compound & space group & functional & remark & magnetic moment [Bohr magnetons per atom] \\
\hline
rubidium germanium iodide (RbGeI$_{3}$) & Pnma & r²SCAN+rVV10 & - & 0.00 \\
Lu$_{2}$MgO$_{4}$ & Fd-3m & r²SCANh & - & 0.00 \\
MnV$_{2}$F$_{6}$ & P4$_{2}$/mnm & r²SCAN+U & - & 0.11 \\
antimony telluroiodide (SbTeI) & C2/m & r2SCAN & - & 0.00 \\
NaMn$_{2}$N$_{3}$ & Cmc2$_{1}$ & r2SCAN & - & 0.00 \\
monoclinic Co$_{2}$BaCsO$_{5}$ & Cm, No. 8 & r²SCAN+U & - & 0.00 \\
cubic Laves phase ZrNi$_{2}$ & - & PBE & - & 0.00 \\
Li6MgZrO6 & R3 & r2SCAN & - & 0.00 \\
HfTiC & F-43m & rev-vdW-DF2 & - & 0.00 \\
silver iron sulfide (AgFeS$_{2}$) & R3m & r2SCAN & - & 0.00 \\
NaBeP & P6$_{3}$/mmc & r2SCAN & - & 0.00 \\
cesium tin fluoride (CsSnF$_{3}$) & P2$_{1}$3 & r²SCAN+rVV10 & - & 0.00 \\
Gd$_{2}$AsI$_{2}$ & P-3m1 & r²SCAN+rVV10 & the magnetic order is undecided & 0.00 \\
K2Mo2Br5Cl3 & C2 & rev-vdW-DF2 & - & 0.00 \\
KCuCl3 & Pnma & r2SCAN & - & 0.00 \\
LiLuTeSe & P-3m1 & r²SCAN+rVV10 & - & 0.00 \\
rubidium tetrafluoroborate (RbBF$_{4}$) & P4/n & r2SCAN & - & 0.00 \\
Al$_{2}$Te$_{5}$ & I4/m & r²SCAN+rVV10 & - & 0.00 \\
iron(II) molybdate & I-4m2, tetragonal & r²SCAN+U & - & 0.00 \\
Gd$_{4}$As$_{3}$Te & Pm-3m & r2SCAN & - & 0.00 \\
indium(III) phosphate (InPO$_{4}$) & I-4 & r2SCAN & - & 0.00 \\
Bi$_{2}$RhTe$_{3}$Cl$_{3}$ & P31m & r²SCAN+rVV10 & - & 0.00 \\
HgThF$_{6}$ & P2$_{1}$/m & PBEsol & - & 0.00 \\
NaAg$_{2}$BiF$_{6}$ & P2$_{1}$/c & r2SCAN & - & 0.00 \\